{"formula": "Mo3PtB3", "sg": "Cmcm", "xc": "r2SCAN", "Pt-site Vzz [×10²¹ V/m²]": 8.40, "η of the EFG at Pt": 0.09}
{"formula": "Lu5Ir4Si10 (lutetium iridium silicide)", "sg": "P4/mbm", "xc": "r2SCAN", "Ir-site Vzz [×10²¹ V/m²]": -8.75, "η of the EFG at Ir": 0.44, "magnitude of CQ(Ir) [MHz]": 173, "highest ν_NQR(Ir) [MHz]": 89.1}
{"formula": "Pd12CuAu6", "sg": "R-3", "xc": "r2SCAN", "Au-site Vzz [×10²¹ V/m²]": -1.03, "η of the EFG at Au": 0.86}
{"formula": "TiNbRhAu intermetallic", "sg": "P4mm", "xc": "r2SCAN", "Au-site Vzz [×10²¹ V/m²]": -14.3, "η of the EFG at Au": 0.00}
{"formula": "SrPt2In3 intermetallic", "sg": "Cmcm", "xc": "r2SCAN", "Pt-site Vzz [×10²¹ V/m²]": -8.43, "η of the EFG at Pt": 0.05}
{"formula": "Ca2HgCl6 (calcium mercury chloride)", "sg": "C2/m", "xc": "r2SCAN+rVV10", "Hg-site Vzz [×10²¹ V/m²]": 5.66, "η of the EFG at Hg": 0.01}
{"formula": "Cu2AuAl", "sg": "P4/mmm", "xc": "r2SCAN", "Au-site Vzz [×10²¹ V/m²]": -7.31, "η of the EFG at Au": 0.00}
{"formula": "Cs5Au2OI", "sg": "Immm", "xc": "r2SCAN+rVV10", "Au-site Vzz [×10²¹ V/m²]": 1.72, "η of the EFG at Au": 0.17, "magnitude of CQ(Au) [MHz]": 22.8, "highest ν_NQR(Au) [MHz]": 11.4}
{"formula": "K5AuO2At2", "sg": "Pbam", "xc": "r2SCAN+rVV10", "Au-site Vzz [×10²¹ V/m²]": -53.5, "η of the EFG at Au": 0.12, "magnitude of CQ(Au) [MHz]": 708, "highest ν_NQR(Au) [MHz]": 355}
{"formula": "CaIrBO5", "sg": "P-1", "xc": "r2SCAN", "B-site Vzz [×10²¹ V/m²]": -0.45}
{"formula": "RbAg2AuSe2", "sg": "Pnnm", "xc": "r2SCAN+rVV10", "Au-site Vzz [×10²¹ V/m²]": -33.0, "η of the EFG at Au": 0.25, "magnitude of CQ(Au) [MHz]": 436, "highest ν_NQR(Au) [MHz]": 220}
{"formula": "Na2TlIrCl8 (sodium thallium iridium chloride)", "sg": "P2/m", "xc": "r2SCAN+rVV10", "Ir-site Vzz [×10²¹ V/m²]": -17.9, "η of the EFG at Ir": 0.08, "magnitude of CQ(Ir) [MHz]": 352, "highest ν_NQR(Ir) [MHz]": 176}
{"formula": "Ni3Rh3Pt intermetallic", "sg": "R-3", "xc": "r2SCAN", "Pt-site Vzz [×10²¹ V/m²]": -3.08, "η of the EFG at Pt": 0.00}
{"formula": "Hg2In2ThI6 (mercury indium thorium iodide)", "sg": "C2/m", "xc": "r2SCAN+rVV10", "Hg-site Vzz [×10²¹ V/m²]": -3.13, "η of the EFG at Hg": 0.87, "magnitude of CQ(Hg) [MHz]": 29.3, "highest ν_NQR(Hg) [MHz]": 16.4}
{"formula": "Zr5Pt intermetallic", "sg": "Cm", "xc": "r2SCAN", "Pt-site Vzz [×10²¹ V/m²]": 25.2, "η of the EFG at Pt": 0.42}
{"formula": "Ba2AuIn3Ga4 intermetallic", "sg": "P-4m2", "xc": "r2SCAN", "Au-site Vzz [×10²¹ V/m²]": -6.85, "η of the EFG at Au": 0.00}
{"formula": "SrAu2F8", "sg": "I-4", "xc": "r2SCAN", "Au-site Vzz [×10²¹ V/m²]": -18.5, "η of the EFG at Au": 0.20, "magnitude of CQ(Au) [MHz]": 245, "highest ν_NQR(Au) [MHz]": 123}
{"formula": "Hf4AuC2Bi", "sg": "P-6m2", "xc": "r2SCAN", "Au-site Vzz [×10²¹ V/m²]": -46.1, "η of the EFG at Au": 0.00, "magnitude of CQ(Au) [MHz]": 609, "highest ν_NQR(Au) [MHz]": 305, "C-site Vzz [×10²¹ V/m²]": 0.02}
{"formula": "Ta2PtTe6 (tantalum platinum telluride)", "sg": "C2/m", "xc": "r2SCAN+rVV10", "Pt-site Vzz [×10²¹ V/m²]": -3.89, "η of the EFG at Pt": 0.68}
{"formula": "RaSr2OsO6(O2)", "sg": "P2/m", "xc": "r2SCAN", "Os-site Vzz [×10²¹ V/m²]": 11.2, "η of the EFG at Os": 0.16, "magnitude of CQ(Os) [MHz]": 233, "highest ν_NQR(Os) [MHz]": 117}
{"formula": "Ca2Rh3Ir2B4 (calcium rhodium iridium boride)", "sg": "Fmmm", "xc": "r2SCAN", "Ir-site Vzz [×10²¹ V/m²]": 17.3, "η of the EFG at Ir": 0.14}
{"formula": "RbEu2Cl6", "sg": "P-31m", "xc": "r2SCAN+rVV10", "Rb-site Vzz [×10²¹ V/m²]": 0.85, "η of the EFG at Rb": 0.00, "magnitude of CQ(Rb) [MHz]": 2.74, "highest ν_NQR(Rb) [MHz]": 1.37, "Cl-site Vzz [×10²¹ V/m²]": -2.50, "η of the EFG at Cl": 0.28}
{"formula": "CaRuPtGe2", "sg": "I-4m2", "xc": "r2SCAN", "Ru-site Vzz [×10²¹ V/m²]": -2.60}
{"formula": "CaPtGeSi2", "sg": "I4mm", "xc": "r2SCAN", "Pt-site Vzz [×10²¹ V/m²]": -4.58, "η of the EFG at Pt": 0.00}